Computed values

Al₃Co₄Zn (P4/mmm, no. 123) by PBEsol → volume 11.2 Å³ per atom